| Crystal | Symmetry | Case | Method | Remark | Result | experimental value |
|---|---|---|---|---|---|---|
| HfTi5C3N3 | Pm, #6 | neutral carbon vacancy (site 2 of 3), 24-atom cell | DFT-PBE | - | average outward displacement of the defect's nearest neighbors 0.073 Å; maximum displacement of a host atom from its unrelaxed position 0.115 Å | - |
| PdAu | P4/nmm, #129 | (100) face, 5.7 Å film | DFT (LDA) | - | density of electronic states g(E) within roughly 0.2 eV on either side of the Fermi level 1.190 states/eV per atom | - |
| GaAl2Sb3 | P3m1, #156 | neutral antimony vacancy (next to 4 Al), 24-atom cell, from the pure elements | SCAN | doubtful: it includes the strain energy of another functional's geometry | energy of formation 3.9 eV | - |
| InAlP2 | P-4m2 | (100) surface, 18.0 Å film | DFT (LDA) | - | theoretical smallest direct gap 1.383 eV | Al0.5In0.5P (alloy, F-43m): smallest direct gap 2.61 eV (film, 6e+17 carriers per cm³, p-type cladding layer in laser structure, photoreflectance) |
| Ag2Bi2SeS3 | R-3m, #166 | - | r2SCAN+D4 | - | formation energy -0.4 eV per atom | - |
| CaLaCu4Ge4 | C2/m, #12 | neutral interstitial lanthanum, 30-atom cell, from the pure elements | PBE+D3(BJ) | doubtful: it includes the strain energy of another functional's geometry | energy of formation 1.2 eV | - |
| ThCr2Si2-type BaCo2As2 | I4/mmm | - | DFT (LDA) | - | magnetization M 0.2 μB per atom | - |
| iron monoaluminide | - | (110) thin film, about 8 Å thick | DFT-PBE | - | theoretical VBM–CBM gap 0.0 eV | - |
| ScTaReZn | F-43m, #216 | - | DFT-PBEsol | - | density of electronic states g(E) within roughly 0.4 eV on either side of the Fermi level 0.600 states/eV per atom | - |
| HfZr2TiS8 | C222 | - | DFT-r2SCAN | doubtful: it includes the strain energy of another functional's geometry | formation energy -1.6 eV per atom | - |
| WMoSi4 | C2/m, #12 | (100) face, 3.9 Å film | DFT-PBE | - | WF 4.4 eV | - |
| Cs3HF2 | Immm, #71 | (001) face, 12.8 Å film | DFT-PBEsol | - | VBM depth below vacuum 3.2 eV | - |
| Ga3As2Sb | P3m1, #156 | sulfur-for-antimony substitution, 1 in 4 | revTPSS | doubtful: it includes the strain energy of another functional's geometry | substitution energy E_sub -0.4 eV | - |
| TiGeO4 | Cmmm, #65 | (010) face, 6.4 Å film | PBE0 | - | electron affinity 5.3 eV | - |
| ZB indium(III) phosphide | - | - | DFT (LDA) | - | theoretical VBM–CBM gap 0.2 eV | band gap 1.35 eV (cubic (-43m)) |
| Mg2ZnO3 | I4/mmm, #139 | (001) face, 19.0 Å film | MACE-MPA-0 (machine-learned potential) | - | surface energy per unit area 0.7 J m⁻² | - |